Calculated properties

interface-adjacent O vacancy in the SiO2/4H-SiC(11-20) heterostructure, at a depth of 3.9 Å in amorphous SiO2 from interface 1, 2-fold coordinated by Si / hybrid DFT (HSE06) (remark: one site in one model; one charge is only metastable; this method missed its lab check) / transition level above valence band of 4H-SiC (+1/0): -1.45 eV / transition level below conduction band of 4H-SiC (+1/0): 4.59 eV / transition level above valence band of amorphous SiO2 (+1/0): 0.87 eV / transition level below conduction band of amorphous SiO2 (+1/0): 6.61 eV